Simulation summary

Q: What does GGA-PBE give for CoPt$_3$GeSi$_3$ in Pm, monoclinic?
A: The E$_{form}$ is -0.60 eV atom⁻¹.